Calculated properties

Crystal; Symmetry; Case; Method; Remark; Result
GaNiRuTi; No. 99; -; LAK; doubtful; average Fermi velocity 4.209 10⁵ m/s
L12 Au₃Pt; No. 221; -; r2SCAN; -; average Fermi velocity 7.104 10⁵ m/s
PbMg; No. 51; +3% isotropic strain within the (001) plane; revPBE; doubtful; "average Fermi velocity 10.13 10⁵ m/s; strain energy per atom 6.307 meV per atom"
FeMnSe₂; No. 164; uniaxial [0001] strain of -2.4%, laterally clamped; PBE; -; "average Fermi velocity 3.110 10⁵ m/s; maximum atom-resolved spin moment 3.630 μ_B; strain energy per atom 4.880 meV per atom; uniaxial stress (+ tensile, − compressive) -3.761 GPa"
alpha-Co; -; -; PBE; doubtful; average Fermi velocity 3.340 10⁵ m/s
AgMo; No. 221; -; LDA; doubtful; average Fermi velocity 4.170 10⁵ m/s
AgZr2; I4/mmm; -; PBE; doubtful; average Fermi velocity 4.053 10⁵ m/s
Mo2Ni; Fm-3m; -; r2SCAN; doubtful; average Fermi velocity 3.649 10⁵ m/s
CdGePSb; R3m; on the lattice of CdGePAs; PBEsol; -; average Fermi velocity 4.064 10⁵ m/s
body-centered cubic Ag; -; -; r2SCAN; -; average Fermi velocity 14.38 10⁵ m/s
PdTeSe; P3m1; +3% biaxial strain in the (0001) plane; PBE; doubtful; average Fermi velocity 5.735 10⁵ m/s
TlScTe2; P4/mmm; -; r2SCAN; -; average Fermi velocity 3.665 10⁵ m/s
TiTaRu2; Fm-3m; -; LDA+SOC; -; average Fermi velocity 3.224 10⁵ m/s
Al₂CuAg; No. 10; +2.4% isotropic strain within the (001) plane; PBE; -; "average Fermi velocity 9.230 10⁵ m/s; strain energy per atom 5.957 meV per atom; average in-plane stress (tensile positive) 2.449 GPa"
TaScLi₂; No. 25; +1.5% [100] uniaxial strain; r2SCAN; -; average Fermi velocity 3.592 10⁵ m/s
GePb₃; No. 115; 2 GPa; PBEsol; doubtful; average Fermi velocity 6.225 10⁵ m/s
TiLi; P4/nmm; -; PBE; doubtful; average Fermi velocity 2.578 10⁵ m/s
ordered Sn₀.₅Ge₀.₅N; No. 187; -; LDA; doubtful; average Fermi velocity 4.830 10⁵ m/s
hcp Rh; P63/mmc; +0.5% uniaxial strain along [0001]; revPBE; doubtful; average Fermi velocity 3.679 10⁵ m/s
Hg₂Pt; No. 123; -3% [110] uniaxial strain; r2SCAN; doubtful; average Fermi velocity 9.489 10⁵ m/s
PbCdLi₂; No. 216; -; revPBE; doubtful; average Fermi velocity 7.735 10⁵ m/s
L12 Pb₃La; No. 221; -1% isotropic strain within the (001) plane; LDA; doubtful; average Fermi velocity 5.286 10⁵ m/s
MoHfN₂; No. 164; +1% isotropic strain within the (112̄0) plane; PBE; doubtful; average Fermi velocity 3.363 10⁵ m/s
Cu₂Rh; No. 164; -; LAK; doubtful; average Fermi velocity 4.057 10⁵ m/s